* In$_3$CuLa$_4$ in Pmm2, no. 25, -1% uniaxial strain along [010]: r²SCAN longest distance from La to its first shell of neighbours 3.980 Å, mean transverse strain 0.367 %
* YLaRbKTe$_4$ in P2/m, no. 10, +1.6% biaxial strain in the (001) plane: HSE06 longest distance from La to its first shell of neighbours 3.248 Å, strain normal to the (001) plane -1.241 %